Computed values

ordered CrSe₁.₅S₀.₅ in Cm by DFT (LDA) (remark: doubtful: it includes the strain energy of another functional's geometry) → E_f -0.54 eV atom⁻¹
Ba2SrGa2 in P-3m1 by MACE-MPA-0 (machine-learned potential) → E_f -0.27 eV atom⁻¹
IrAlS in Pmn2₁ by DFT (r2SCAN) → E_f -0.62 eV atom⁻¹
Sr₂Sn₄Te₅S in C2/m by mBEEF → E_f -0.79 eV atom⁻¹
Ba₂SnBiO₆ in Fm3̄m by OFR2 → E_f -2.11 eV atom⁻¹
Cu₂ZnGeTeSe₃ in P1 by hybrid DFT (HSE06) → E_f -0.44 eV atom⁻¹
Hg₃Al₃S₃I₂Br in P31m by PET-OMat-S+D3(BJ) (machine-learned potential) → E_f -0.76 eV atom⁻¹
Rb₂Cs₂HgP₂ in R3̄m by DFT (LDA) (remark: doubtful: it includes the strain energy of another functional's geometry) → E_f -0.38 eV atom⁻¹